- Cd$_2$Hg$_3$ZnS$_6$ (Cm): EV93 calculated energy band gap 0.87 eV
- SrMnTeO$_6$ (P312): HSE06 calculated energy band gap 4.06 eV